Simulation summary

Task: estimate the BEEF-vdW result for monoclinic CdHgS3Zn (P2_1, monoclinic).
Answer: average electron effective mass 0.11 m_0

Task: estimate the DFT (PBEsol) result for a neutral vacancy on the N sublattice (4-fold site) in rhombohedral zirconium(IV) nitride (R-3m, rhombohedral) (calculated in a cell of 28 atoms).
Answer: computed largest energy gap near the Fermi level 0.477 eV and computed energy of the lowest unoccupied state relative to the highest occupied state 0.000 eV
When undoped Zr3N4 (phase not stated) is measured, the band gap is 2.2 eV (approximate value).

Task: estimate the MACE-MPA-0 (machine-learned potential) result for a (1 1 0)-oriented tetragonal As4Nb5Pd4 surface (I4/m, tetragonal) (thickness t = 7.4 Å).
Answer: surface energy γ 1.32 J m⁻²

Task: estimate the AM05 result for MgAl2Se4 (I-42m).
Answer: formation energy per atom -0.94 eV atom⁻¹

Q: What does DFT (PBEsol) give for a (1 0 0)-oriented tetragonal AgAsGa2Se2 surface (I-4m2, tetragonal) (thickness t = 6.0 Å)?
A: The surface energy γ is 0.52 J m⁻².

Q: What does r²SCAN+D3(BJ) give for the (001) surface of Ti5VRh6 (Immm) (6.0 Å film)?
A: The density of states within about 0.2 eV of the Fermi energy is 0.836 states/eV per atom.

Q: What does DFT (r2SCAN) give for a neutral vacancy on the Se sublattice (next to 3 Ag, 1 As and 2 Sn) in triclinic Ag2AsSe4Sn (P1, triclinic) (calculated in a cell of 32 atoms)?
A: The density of states within about 0.4 eV of the Fermi energy is 0.273 states/eV per atom.

Q: What does MS-B86bl give for monoclinic Hf2Se8TaTi (C2/m, monoclinic)?
A: The density of states within about 0.4 eV of the Fermi energy is 0.328 states/eV per atom.

Task: estimate the r²SCAN+SOC result for substitutional Pb in alpha-tin (Fd-3m, cubic) (1-in-32 replacement) (remark: doubtful: it includes the strain energy of another functional's geometry).
Answer: substitution energy 0.28 eV

Task: estimate the DFT (r2SCAN) result for monoclinic ordered Hg0.25Mg0.125Cd0.625Te (Pm, monoclinic).
Answer: cell volume per atom 35.1 Å³ per atom

Q: What does BEEF-vdW give for Ag substituting for Cd (site 3 of 5) in Cd5ZnS5Te (P3m1) (1 in 20) (remark: doubtful: it includes the strain energy of another functional's geometry)?
A: The substitution energy is 1.46 eV.

Q: What does MGGAC give for a (1 0 0)-oriented orthorhombic Ag2AlAu5 surface (Pbam, orthorhombic) (thickness t = 5.6 Å)?
A: The computed band gap is 0.00 eV.

Q: What does HISS+SOC give for a (0 1 0)-oriented orthorhombic CsFH2Na2 surface (Immm, orthorhombic) (thickness t = 6.9 Å)?
A: The electron affinity is 0.64 eV.

Q: What does DFT (PBEsol) give for a neutral vacancy on the Hf sublattice in a sheet of ordered Hf0.5Zr0.25Ti0.25Te2 (calculated in a cell of 36 atoms)?
A: The E_vac − EF is 5.10 eV.

Q: What does DFT (r2SCAN) give for a (1 0 0)-oriented tetragonal MgMnP surface (P4/nmm, tetragonal) (thickness t = 7.4 Å)?
A: The surface energy γ is 1.15 J m⁻².

Task: estimate the hybrid DFT (HSE06) result for a (1 1 0)-oriented tetragonal HfO4W surface (I4_1md, tetragonal) (thickness t = 4.8 Å).
Answer: valence band maximum below the vacuum level 5.00 eV

Q: What does HISS give for a (1 0 0)-oriented tetragonal CaGeNi surface (P4/nmm, tetragonal) (thickness t = 8.3 Å)?
A: The computed band gap is 0.00 eV.

Task: estimate the BEEF-vdW result for monoclinic AgAu2In4Pd4Zn (Cm, monoclinic).
Answer: formation energy per atom -0.29 eV atom⁻¹

Q: What does DFT (r2SCAN) give for the (11-20) surface of Rh2Zn4GeSi (P-6m2) (4.1 Å film)?
A: The mean distance to the closest neighbouring atom is 2.400 Å, the distance between the top and bottom atomic planes of the slab is 2.659 Å and the minimum distance between any two atoms is 2.259 Å.

Task: estimate the DFT (PBEsol) result for a (1 1 0)-oriented tetragonal aluminum surface (I4/mmm, tetragonal) (thickness t = 10.0 Å) (remark: doubtful).
Answer: density of states within about 0.2 eV of the Fermi energy 0.414 states/eV per atom

Q: What does hybrid DFT (HSE06) give for tetragonal RhTa4Zr4 (I4/mmm, tetragonal)?
A: The density of states within about 0.4 eV of the Fermi energy is 0.914 states/eV per atom and the mixing enthalpy with respect to I4/mmm Zr8Rh and I4/mmm Ta8Rh is 196.5 meV per atom.

Q: What does DFT (r2SCAN) give for Co on the Ir site (next to 4 In and 8 Ir) in tetragonal ordered Ir3In0.5Al0.5 (P4/mmm, tetragonal) (1-in-24 replacement)?
A: The substitution energy is 0.25 eV.

Task: estimate the DFT (r2SCAN) result for monoclinic P4W (C2/c, monoclinic).
Answer: cell volume per atom 16.3 Å³ per atom

Q: What does PET-OMAD-S (machine-learned potential) give for a neutral Pd vacancy (next to 4 Mg, 6 Pd and 4 Sc) in MgSc2Pd3 (P4/mmm) (24-atom cell, from the pure elements)?
A: The E_f is 1.97 eV.

Task: estimate the hybrid DFT (HSE06) result for a (11-20)-oriented trigonal calcium nitride surface (P-3m1, trigonal) (thickness t = 9.6 Å).
Answer: valence band maximum below the vacuum level 3.22 eV

Task: estimate the MS-PBEl result for Re on the Pd site in atokite (Pd3Sn) (1-in-24 replacement) (remark: doubtful: the moment doesn't fit the electron count, so bands are partly filled on this k-mesh).
Answer: total magnetization of the cell 2.693 Bohr magnetons and maximum atom-resolved spin moment 1.423 Bohr magnetons

Q: What does EV93 give for rhombohedral BiSbSe6Sn2 (R3, rhombohedral)?
A: The computed band gap is 0.21 eV.

Q: What does hybrid DFT (HSE06) give for a (1 1 0)-oriented cubic IrNiSi surface (F-43m, cubic) (thickness t = 15.4 Å)?
A: The density of states within about 0.2 eV of the Fermi energy is 0.388 states/eV per atom.

Q: What does HSEsol give for BaSr2Ag3O6 (C2/m)?
A: The density of states within about 0.4 eV of the Fermi energy is 0.126 states/eV per atom and the mixing enthalpy with respect to P4/mmm SrAgO2 and P4/mmm BaAgO2 is 7.171 meV per atom.

Q: What does evGW0@r²SCAN give for a neutral Te vacancy (site 1 of 6) in Cd4Hg3SeTe6 (P1) (28-atom cell)?
A: The computed largest energy gap near the Fermi level is 1.105 eV and the computed energy of the lowest unoccupied state relative to the highest occupied state is 1.105 eV.

Task: estimate the hybrid DFT (HSE06) result for trigonal AgCuIn2Ni2 (P3m1, trigonal).
Answer: computed band gap 0.00 eV

Task: estimate the SOGGA result for orthorhombic La4NiPd2Pt (Pmm2, orthorhombic).
Answer: formation energy per atom -0.68 eV atom⁻¹